Simulation summary

Compound & Method & Ti-Cl bond length in the transition state (breaking bond) [Å] & Rigid-slab imaginary frequency at the first-order saddle point, given as a positive number [1/cm] & net adsorbate charge at the transition state from Bader analysis [e] & ZPE correction to the forward barrier [eV] \\
\hline
TiHCl(a) → TiH(a) + Cl(a) on TiN(100)-N/Ti & rev-vdW-DF2 & 3.84 & 53 & -0.37 & -0.02 \\